RuAgO4 (I41/a) by r²SCAN (remark: doubtful) -> average nearest-neighbor distance around Ru (CN = 4) 1.748 Å